First-principles data

When the reaction Ge-Se + H2 → Ge-H + H-Se of one molecule with one Ge-Se bond in amorphous GeSe2 network (one 2.36 Å bond taken as typical, in a 102° Ge–Se–Ge linkage with 4 Se on the attacked Ge and 2 Ge on the leaving-group Se, once the product has formed) is calculated with r2SCAN+rVV10 (remark: a learned potential made the glass), the q_Bader(attacked Ge) is 1.08 e, the AIM charge on the departing selenium atom is -0.19 e, the Bader charge on the attacking H atom of the molecule is -0.26 e and the net atomic charge of the transferred H from Bader analysis is -0.03 e.